Computed values

Crystal & Symmetry & System & Theory & Result \\
\hline
Ti2W & P-3m1 & - & r2SCAN meta-GGA & theoretical energy band gap 0.00 eV \\
orthorhombic Sc2SiS & Cmcm, No. 63 & - & phonons alone in r²SCAN, at 300 K & conduction-electron mean free path at 300 K calculated with r2SCAN plus any correction for spin-orbit interaction 6.0 nm; phonon-limited electrical resistivity at 300 K 38.84 μΩ·cm \\
rhombohedral AlGaO3 & R3c, No. 161 & - & r2SCAN meta-GGA & density ρ 5.32 g/cm^3; energy above the lowest-energy combination of other phases 15 meV/atom; cohesive energy of the solid 5.67 eV/atom \\
AlHfTe3 & R-3 & (0001) surface & r²SCAN+rVV10 & surface energy σ 0.16 J/m² \\
rhombohedral Mo4Nb3 & R-3m, No. 166 & spin-orbit: if heavy & r2SCAN meta-GGA & ρph(300 K) along the best-conducting direction (r2SCAN, SOC-corrected where applicable) 4.74 μΩ·cm; resistivity anisotropy ρ_max/ρ_min (r2SCAN, with any spin-orbit correction) 1.22; phonon-limited resistivity at 77 K from the Ziman formula (r2SCAN, including any spin-orbit correction) 0.58 μΩ·cm; phonon-limited TCR at 300 K (r2SCAN, including any SOC correction) 0.379 % per K; Drude relaxation time at 300 K (r2SCAN, with any spin-orbit correction) 20.3 fs; bare plasma frequency from the r2SCAN functional, after any correction for spin-orbit effects 6.92 eV \\
orthorhombic Be3ZnTe4 & I2_12_12_1, No. 24 & (014) surface plane & r2SCAN meta-GGA & surface energy σ 0.39 J/m² \\
TiV3B4 & Pmm2 & - & phonons alone in r²SCAN, at 300 K & electronic mean free path ℓ at T = 300 K calculated with r²SCAN 11.5 nm \\
TlSn2AsTe2 & P-3m1 & - & r²SCAN+rVV10 & theoretical energy band gap 0.00 eV \\
δ-LaB3O6 & - & - & r2SCAN meta-GGA & magnetic moment per atom 0.00 μB/atom \\
monoclinic Sn2Tl2S3 & C2/c, No. 15 & - & r²SCAN+rVV10 & magnetic moment per atom 0.00 μB/atom \\
tetragonal V6ZnMg8O24 & I-4, No. 82 & - & HSE06 hybrid DFT & formation energy from the elements -2.60 eV/atom \\
Lu4Zr3O12 & P-1 & - & r2SCAN meta-GGA & a-axis lattice thermal conductivity at 300 K (r2SCAN, phonon BTE) 4.74 W/mK; b-axis κl at T = 300 K obtained by solving the BTE with the r²SCAN functional 5.43 W/mK; c-axis lattice thermal conductivity at 300 K from the Boltzmann transport equation with r2SCAN 4.35 W/mK; mean free path above which phonons carry half of the heat at 300 K (Boltzmann transport, r²SCAN) 55.1 nm; directionally averaged lattice thermal conductivity κl at 300 K for a monoisotopic composition (Peierls–Boltzmann equation, r2SCAN) 4.93 W/mK; r2SCAN BTE 4ph share of heat-carrying phonon scattering at T = 300 K 7.6 % \\
rhombohedral KGeSb & R-3m, No. 166 & - & phonons at Γ and the response to a field (r²SCAN+rVV10) & ε_static as supplied to AMSET 11.6; effective polar phonon energy 17 meV \\
trigonal Ta2Ni4O9 & P-3c1, No. 165 & - & r²SCAN+U & phonon mean free path at 50% cumulative lattice thermal conductivity at 300 K (BTE, r2SCAN+U) 83.5 nm; four-phonon scattering fraction for heat-carrying modes at 300 K from the Boltzmann transport equation with r2SCAN+U 4.7 % \\
trigonal Zn2HfCN4 & P-3m1, No. 164 & - & r2SCAN meta-GGA & density ρ 6.41 g/cm^3; cohesive energy of the solid 5.07 eV/atom \\
tetragonal ZnMgSb4 & P4_1, No. 76 & - & r2SCAN meta-GGA & bulk modulus B0 39 GPa \\
VFeSi4 & P6222 & - & r2SCAN meta-GGA & bulk modulus B0 177 GPa \\
tetragonal ZnSb2 & P4_12_12, No. 92 & temperature: 300 & Boltzmann equation in r²SCAN+rVV10 & lattice thermal conductivity (κxx + κyy + κzz)/3 at 300 K (r2SCAN, BTE) 6.29 W/mK; smallest principal value of the lattice thermal conductivity tensor at 300 K from the Boltzmann transport equation with r²SCAN 5.07 W/mK; ratio of maximum to minimum directional lattice thermal conductivity at 300 K from the Boltzmann transport equation with the r2SCAN functional 1.36; r2SCAN BTE mode-averaged phonon linewidth normalized by frequency at 300 K 0.86 %; relative coherence contribution to the lattice thermal conductivity at 300 K (BTE, r2SCAN) 1.64 % \\
monoclinic TaO5As & C2, No. 5 & - & r2SCAN meta-GGA & theoretical smallest direct gap 4.46 eV \\
orthorhombic VBe2N3 & Cmc2_1, No. 36 & - & HSEsol & formation energy from the elements -1.07 eV/atom \\
wurtzite AlP & P63mc & - & r²SCAN+rVV10 & shear modulus 50 GPa; Young's modulus of elasticity 126 GPa \\
hexagonal VLiS2 & P6_3/mmc, No. 194 & - & r2SCAN meta-GGA & shear modulus 56 GPa; Young's modulus of elasticity 130 GPa \\
hexagonal WSeS & P6_3mc, No. 186 & - & HSE06+D3 & atomic volume 17.8 Å³ per atom \\
trigonal In3NaRb2Te6 & P-3m1, No. 164 & - & r²SCAN+rVV10 & magnetic moment per atom 0.00 μB/atom \\